According to transition-state theory on optB88-vdW//r²SCAN+rVV10, the reaction O-H* + Hf(OtBu)4 → O-Hf(OtBu)3* + tBuOH (Hf(OtBu)4 = tetrakis(tert-butoxo)hafnium) at a full inhibitor layer of acetic acid (bound by AcOH + OH* → C2H3O2* + H2O; 3.4 per nm²) on amorphous SiO2 with 4.1 OH per 100 Å² of surface (1.45 nm² surface unit cell, gas-phase pressure of 10 Pa) (remark: not checked against measurements; an unconfirmed saddle; one patch of a glass that a learned potential made; the slab has a lower form; with estimated vibrations) has a Arrhenius activation energy of the reaction from the adsorbed state (250 °C) of 0.71 eV, a log10 of the rate constant of the reaction from the adsorbed state in s⁻¹ (250 °C) of 6.2 and a log10 of the reaction probability per collision (250 °C) of -2.3.